zincite (ZnO), complex of zinc-site silver and oxygen-site nitrogen, charge +2, C1 but nearly Cs symmetry / DFT (r2SCAN) / nitrogen–oxygen bond distance in the defect center 1.266 angstrom / total spin moment m_spin 2 μ_B
HfZrO4 [Pc], Mg on Hf's site next to N on O's site, polar orthorhombic phase, Hf and Zr in alternate (001) planes, charge -1, at a 3-fold site of O, C1 symmetry / HSE06 at r2SCAN's lattice / nitrogen–oxygen bond distance in the defect center 1.482 angstrom
monoclinic ZrO2 [P2_1/c], complex of zirconium-site gallium and oxygen-site nitrogen, charge +3, at a 3-fold site of O, C1 symmetry / PBEsol at r2SCAN's lattice / smallest bond length r(N–O) at the defect centre 1.302 angstrom
α-Al2O3, complex of oxygen-site nitrogen and a vacant oxygen site, charge +3, C2 symmetry / DFT (r2SCAN) / nitrogen–oxygen bond distance in the defect center 1.557 angstrom / total spin moment m_spin 0 μ_B
C-type Y2O3, complex of oxygen-site nitrogen and a vacant yttrium site, charge 0, C1 symmetry / RPBE at r2SCAN's lattice / nitrogen–oxygen bond distance in the defect center 1.267 angstrom